Calculated properties

At the HSE06 hybrid DFT level, the Sr_Zr–Si_Zr center in monoclinic zirconium dioxide (remark: the host may rearrange around Si_Zr–Sr_Zr(0); shallow levels aren't counted) shows a highest stable charge of 0 e.

According to r2SCAN meta-GGA, the (112) surface of La2Pd3AuSn4 in P-4m2 (ending in PdSn over La2PdAuSn2) has an outer atoms move out from slab middle (Sn) of -0.05 Å and an outer atoms move out from slab middle (Pd) of -0.46 Å.

According to r2SCAN meta-GGA, Eu3NbO6 in P21/c has a volume of 14 Å³/atom.

At the r2SCAN+U level, ilmenite nickel(II) titanate (01-12) (terminated by O over O and NiTi, from the bulk band edges) shows an ionization energy of 6.6 eV.